Q: What does WC give for CaLaTeSe (P4/mmm) ((1,1) superlattice)?
A: The calculated VBM–CBM gap is 0.0 eV.